c-ZrO₂ (111) slab in vacuum (Fm-3m, 5 cation layers), with 1 adsorbed HF per face in a 45 Å² surface unit cell
functional: LDA on r2SCAN+rVV10 geometries
remark: not checked against measurements; the film left that phase as it relaxed, and what it became depends on the search; the bare film was held to its symmetry
binding energy per adsorbed HF relative to the pristine film (negative for favorable binding): -2.510 eV

hydroxyl-terminated α-Al₂O₃(0001) (15.3 μ-OH/nm²), band of the O-H stretch of OH bonded to two Al (the higher in wavenumber of 2 such; 2 modes per cell) at the reacting site before the step O-H* + RuCp2 → O-Ru(C5H5)* + CpH, lateral cell size 1.4 nm²
functional: rev-vdW-DF2
mean bond length ⟨r⟩ of the stretching bonds: 0.968 Å